{"formula": "stannite Cu2ZnGeSe4", "sg": "I-42m", "case": "Fe substituting for Zn, 1 in 4", "xc": "DFT (PBEsol)", "remark": "doubtful: the moment doesn't fit the electron count, so bands are partly filled on this k-mesh", "net spin magnetization integrated over the cell [Bohr magnetons]": 3.849, "highest spin moment of any atom [Bohr magnetons]": 2.910}
{"formula": "trigonal SrSbAsO6", "sg": "P312", "case": "neutral point defect As_i, 27-atom simulation cell", "xc": "DFT (r2SCAN)", "net spin magnetization integrated over the cell [Bohr magnetons]": 1, "highest spin moment of any atom [Bohr magnetons]": 0.147}
{"formula": "MgLa2TiO6", "sg": "C2/m", "case": "neutral Mg-on-La antisite, 30-atom cell", "xc": "DFT (PBEsol)", "net spin magnetization integrated over the cell [Bohr magnetons]": 1, "highest spin moment of any atom [Bohr magnetons]": 0.362}
{"formula": "orthorhombic lanthanum orthotantalate", "sg": "Cmc21", "case": "point defect Pd_Ta, 12.5% Pd substitution", "xc": "Hartree-Fock", "net spin magnetization integrated over the cell [Bohr magnetons]": 1}
{"formula": "CaY2Se4", "sg": "Imma", "case": "P substituting for Se (4-fold site), 1 in 32", "xc": "optPBE-vdW", "net spin magnetization integrated over the cell [Bohr magnetons]": 1.002, "highest spin moment of any atom [Bohr magnetons]": 0.273}
{"formula": "cubic NaCaIrH6", "sg": "F-43m", "case": "neutral point defect V_H, 72-atom simulation cell", "xc": "DFT (r2SCAN)", "net spin magnetization integrated over the cell [Bohr magnetons]": 1}
{"formula": "K2RuO2F4", "sg": "C2/m", "case": "N substituting for O, 1 in 8", "xc": "DFT (PBEsol)", "net spin magnetization integrated over the cell [Bohr magnetons]": 1}
{"formula": "monoclinic Li3Tl2Br5", "sg": "C2/m", "case": "neutral point defect V_Br (site 1 of 3), 30-atom simulation cell", "xc": "DFT (r2SCAN)", "net spin magnetization integrated over the cell [Bohr magnetons]": 1, "highest spin moment of any atom [Bohr magnetons]": 0.065}
{"formula": "tetragonal copper aluminium diselenide", "sg": "P42/m", "case": "point defect Zn_Cu, 1-in-8 replacement", "xc": "DFT (r2SCAN)", "net spin magnetization integrated over the cell [Bohr magnetons]": 1, "highest spin moment of any atom [Bohr magnetons]": 0.274}
{"formula": "monoclinic Li5AlS4", "sg": "P21/m", "case": "neutral point defect Al_S (site 2 of 3), 40-atom simulation cell", "xc": "r2SCAN+rVV10", "net spin magnetization integrated over the cell [Bohr magnetons]": 1, "highest spin moment of any atom [Bohr magnetons]": 0.227}
{"formula": "Y2LuScO6", "sg": "P-6m2", "case": "Cl substituting for O (next to 3 Lu), 1 in 18", "xc": "DFT (PBEsol)", "remark": "doubtful", "net spin magnetization integrated over the cell [Bohr magnetons]": 0.375, "highest spin moment of any atom [Bohr magnetons]": 0.021}
{"formula": "triclinic ordered GaTe0.125Se0.875", "sg": "P1", "case": "point defect Cl_Se (site 3 of 7), 1-in-14 replacement", "xc": "rVV10", "remark": "doubtful", "net spin magnetization integrated over the cell [Bohr magnetons]": 0.104, "highest spin moment of any atom [Bohr magnetons]": 0.011}
{"formula": "orthorhombic In3Ga3P4As2", "sg": "Pmm2", "case": "neutral point defect V_In (next to 4 P), 24-atom simulation cell", "xc": "r2SCAN+D3(BJ)", "remark": "doubtful: the moment doesn't fit the electron count, so bands are partly filled on this k-mesh", "net spin magnetization integrated over the cell [Bohr magnetons]": 2.25, "highest spin moment of any atom [Bohr magnetons]": 0.324}
{"formula": "LiNbO3-type zinc tin trioxide", "case": "point defect W_Zn, 1-in-8 replacement", "xc": "AM05", "remark": "doubtful: the moment doesn't fit the electron count, so bands are partly filled on this k-mesh", "net spin magnetization integrated over the cell [Bohr magnetons]": 2.593, "highest spin moment of any atom [Bohr magnetons]": 1.965}
{"formula": "monoclinic In4N3P", "sg": "Pm", "case": "neutral point defect P_i, 32-atom simulation cell", "xc": "r2SCAN+D3(BJ)", "net spin magnetization integrated over the cell [Bohr magnetons]": 1, "highest spin moment of any atom [Bohr magnetons]": 0.201}
{"formula": "tetragonal Cs2Ag2TiS4", "sg": "P42/mcm", "case": "point defect Sb_Ti, 1-in-4 replacement", "xc": "DFT (PBEsol)", "net spin magnetization integrated over the cell [Bohr magnetons]": 0.999, "highest spin moment of any atom [Bohr magnetons]": 0.151}